First-principles data

crystal; functional; remark; result
I4/mmm Bi2O2Se(101) on P-3m1 SnSe2(0001); r²SCAN+rVV10; -; "work of separation 0.31 J m⁻²; shortest nearest-neighbor distance across the interface 3.31 angstrom; interface dipole potential step ΔV -0.86 eV"
Bi(0001) coating on fluorite-type PbF₂(111); r²SCAN+rVV10; -; equilibrium interfacial distance d_0 2.76 angstrom
Al0.4375Ga0.5625As0.4375P0.5625/AlAs0.6875P0.3125 on In0.1875Al0.8125P(001); HSE06+SOC; -; "electron barrier from Al₀.₄₃₇₅Ga₀.₅₆₂₅As₀.₄₃₇₅P₀.₅₆₂₅ into AlAs₀.₆₈₇₅P₀.₃₁₂₅ -0.290 eV; hole barrier from Al₀.₄₃₇₅Ga₀.₅₆₂₅As₀.₄₃₇₅P₀.₅₆₂₅ into AlAs₀.₆₈₇₅P₀.₃₁₂₅ 0.166 eV; theoretical energy gap of Al₀.₄₃₇₅Ga₀.₅₆₂₅As₀.₄₃₇₅P₀.₅₆₂₅ 2.037 eV; theoretical energy gap of AlAs₀.₆₈₇₅P₀.₃₁₂₅ 1.913 eV"
Pm-3m Ca3PN(110) on Fd-3m Si(110); r²SCAN+rVV10; -; "work of separation 1.70 J m⁻²; shortest nearest-neighbor distance across the interface 1.69 angstrom; interface dipole potential step ΔV -3.25 eV"
1L-α-In₂Se₃ (octahedral In down) supported on Pd(111); r²SCAN+rVV10 with HSE06 band edges; "the sheet didn't stay whole; this method failed a lab check: a barrier's change between two contacts, against spectra"; "n-type barrier height -0.173 eV; p-type barrier height 1.711 eV"
a-HfO₂ covered by crystalline Au, interfacial oxygen 7 nm⁻²; r²SCAN; "a learned potential made the glass; this method failed its lab check"; EWF 6.862 eV
BaTi₂O₅(001) grown on Bi₂TeO₆(111); r²SCAN+rVV10; -; "work of separation 0.83 J m⁻²; shortest nearest-neighbor distance across the interface 2.28 angstrom; interface dipole potential step ΔV -1.34 eV"
interface of Al₀.₄₃₇₅Ga₀.₅₆₂₅As₀.₂₅P₀.₇₅ with AlGaP (Al fraction 0.9375), pseudomorphic on In₀.₃₁₂₅Ga₀.₆₈₇₅P(001); HSE06+SOC; -; "electron barrier from Al₀.₄₃₇₅Ga₀.₅₆₂₅As₀.₂₅P₀.₇₅ into Al₀.₉₃₇₅Ga₀.₀₆₂₅P -0.340 eV; hole barrier from Al₀.₄₃₇₅Ga₀.₅₆₂₅As₀.₂₅P₀.₇₅ into Al₀.₉₃₇₅Ga₀.₀₆₂₅P 0.401 eV; theoretical energy gap of Al₀.₄₃₇₅Ga₀.₅₆₂₅As₀.₂₅P₀.₇₅ 1.962 eV; theoretical energy gap of Al₀.₉₃₇₅Ga₀.₀₆₂₅P 2.023 eV"
hexagonal MoS₂(0001) grown on BeO(0001)A; r²SCAN+rVV10; -; "work of separation 0.40 J m⁻²; shortest nearest-neighbor distance across the interface 3.03 angstrom; interface dipole potential step ΔV -0.04 eV"
YNiSb(110) grown on TiS₂(0001); r²SCAN+rVV10; -; "work of separation 1.30 J m⁻²; shortest nearest-neighbor distance across the interface 2.30 angstrom; interface dipole potential step ΔV -2.27 eV"
InGaSb₂(100) [zincblende (110)] grown on zinc-blende BN(110); r²SCAN+rVV10; -; "work of separation 0.31 J m⁻²; shortest nearest-neighbor distance across the interface 2.85 angstrom; interface dipole potential step ΔV -0.78 eV"
dilute alloy of Au in Cu; r²SCAN; -; "composition dependence of the stacking fault energy ∂γ_SFE/∂c -0.732 mJ/m² per at.%; stacking fault energy of the pure metal 51.074 mJ/m²; excess volume per solute atom 7.035 Å³"
Ga₂AsSb(001) with a Re overlayer; r²SCAN; -; interface energy per unit area 1.40 J m⁻²
interface of SiGe (Ge fraction 0.96875) with SiGe (Ge fraction 0.84375), pseudomorphic on Si₀.₀₃₁₂₅Ge₀.₉₆₈₇₅(001); HSE06+SOC; -; "electron barrier from Si₀.₀₃₁₂₅Ge₀.₉₆₈₇₅ into Si₀.₁₅₆₂₅Ge₀.₈₄₃₇₅ 0.030 eV; hole barrier from Si₀.₀₃₁₂₅Ge₀.₉₆₈₇₅ into Si₀.₁₅₆₂₅Ge₀.₈₄₃₇₅ 0.080 eV; theoretical energy gap of Si₀.₀₃₁₂₅Ge₀.₉₆₈₇₅ 0.746 eV; theoretical energy gap of Si₀.₁₅₆₂₅Ge₀.₈₄₃₇₅ 0.856 eV"
Pd(001) on Si3N4(10−10) (β-silicon nitride structure); r²SCAN+rVV10; -; equilibrium interfacial distance d_0 1.79 angstrom
P63/mmc Ru(10-10) on C2/m Ni3Sn4(100); r²SCAN+rVV10; -; "work of separation 3.75 J m⁻²; shortest nearest-neighbor distance across the interface 2.31 angstrom; contact potential difference 0.49 eV"
NbSb₂(001) grown on Sr₃Ti₂O₇(001); r²SCAN+rVV10; -; "shortest nearest-neighbor distance across the interface 1.91 angstrom; interface dipole potential step ΔV 2.68 eV"
AlInAs₂(112) [zincblende (110)] contacted by LuPd(110); r²SCAN+rVV10 with HSE06 band edges; this method failed a lab check: a barrier's change between two metals on one substrate; "n-type barrier height 0.43 eV; p-type barrier height 0.96 eV"
t-ZrO₂(100) with a GaP(100) overlayer; r²SCAN+rVV10 with HSE06 band edges; -; "hole barrier from GaP into ZrO₂ 3.46 eV; electron barrier from ZrO₂ into GaP -0.02 eV"
AlSb(001) with a HfSi overlayer; r²SCAN; -; interface energy per unit area 1.34 J m⁻²
InAlAs₂(110) with a NbZn₃ overlayer; r²SCAN; -; interface energy per unit area 0.87 J m⁻²
F-terminated diamond(100) with a HfZn₂ overlayer; r²SCAN with HSE06 band edges; this method failed its lab check; "n-type barrier height 0.67 eV; p-type barrier height 4.62 eV"
polar orthorhombic ZrO₂(100) grown on TaC(100); r²SCAN+rVV10; this method missed its lab check; "out-of-plane static dielectric constant of the film material (bulk value) 21.5; clamped-ion bulk permittivity of the film material in the film thickness direction 4.96"
interface of KTaO₃ with KNbO₃, pseudomorphic on CaSnO₃(001); a dielectric-dependent hybrid+SOC; -; "hole barrier from KTaO₃ into KNbO₃ -0.205 eV; theoretical energy gap of KTaO₃ 3.811 eV; theoretical energy gap of KNbO₃ 2.936 eV"